{"formula": "BaMgSi", "sg": "P4/nmm", "case": "r2SCAN structure", "xc": "r2SCAN+SOC + Boltzmann transport with a constant mean free path", "remark": "the same calculation in r2SCAN missed its lab check; its Fermi surface is small, so slight doping could change this greatly; the mean Hall coefficient's sign depends on the scattering that is assumed; so anisotropic that a polycrystal's value can lie far from the mean", "295 K ordinary Hall coeff. (low field, B along a, − for electrons, + for holes) [×10⁻¹⁰ m³/C]": -18.6, "295 K low-field ordinary Hall coefficient (B along c, electrons negative, holes positive) [×10⁻¹⁰ m³/C]": 39.7, "direction-averaged ordinary low-field Hall coefficient RH at 295 K (negative for electrons) [×10⁻¹⁰ m³/C]": 0.825}
{"formula": "bare Mo(110)", "case": "reaction WF4* → WF3* + F* (further dissociation; following WF6 → WF5* + F* and then WF5* → WF4* + F*; the grafted W is bonded to four Mo of the surface), 1.12 nm² cell", "xc": "r2SCAN+rVV10", "remark": "not checked against measurements", "energy of reaction [eV]": 0.21, "best-site reaction energy to the product, among the sites sampled [eV]": -0.15}